Crystal & Symmetry & System & Method & Remark & Calculated VBM–CBM gap [eV] \\
\hline
ordered RuPtGe₀.₅Si₁.₅ & Pm, #6 & - & HSE06 & doubtful: the step to a band edge, which was taken from another method's bands, may not hold here & 0.00 \\
Pb₂HgSe₃ & P3̄m1, #164 & at 6 GPa & AM05 & - & 0.00 \\